Simulation summary

## dissociation of adsorbed cyclo[CH(SiH₂)CHCHCHCH] into adsorbed Cp and adsorbed SiH₂ on Si-terminated C54-TiSi₂(111)
harmonic transition-state theory on RPBE//rev-vdW-DF2 results
remark: the surface itself rearranges
log10 of the site-normalized backward rate constant in s⁻¹ at unit coverages, 300 °C: 6.2

## the reaction AlH(CH3)2Br* → AlH(CH3)2* + Br* on Al-terminated γ-TiAl(110)
harmonic transition-state theory on optB88-vdW//rev-vdW-DF2 results
remark: the same calculation in rev-vdW-DF2 missed its lab check on barriers; the barrier may be far too high, as the path may not begin at the reactant's lowest pose; an earlier saddle may be higher
log10 of the site-normalized backward rate constant in s⁻¹ at unit coverages, 300 °C: 9.1

## SiH₂F* dissociation to SiH₂* + F* over the hexagonal MoSi₂(101̄1) surface with Si termination
harmonic transition-state theory on optB88-vdW//rev-vdW-DF2 results
remark: the same calculation in rev-vdW-DF2 missed its lab check on barriers; the surface itself rearranges; further bonds break past the saddle
log10 of the site-normalized backward rate constant in s⁻¹ at unit coverages, 300 °C: 10.0

## MoO₂(NH)Br* decomposition to MoO₂NBr* + H* over Mo/N-terminated β-Mo₂N(001)
harmonic transition-state theory on rev-vdW-DF2 results
remark: this method missed its lab check on barriers
log10 of the site-normalized backward rate constant in s⁻¹ at unit coverages, 300 °C: 1.5